Computed values

compound	symmetry	theory	ΔHf [eV per atom]
MnZn₆	Fm-3m	r²SCAN	0.0
FrMgNiF6	Imma	r2SCAN+U	-2.9
CeUCu₂As₂O₂	P4mm	r²SCAN	-1.9
Hf3Ti2In4	C2/m	r²SCAN	-0.2
Ba₆GeP₂	C2/m	r2SCAN+rVV10	-0.8
ZrTi₂Fe₃	P4/mmm	r²SCAN	-0.1
LiCa2InCl6	R3	r2SCAN+rVV10	-2.3
V₆AlP	Pm-3	r²SCAN	-0.4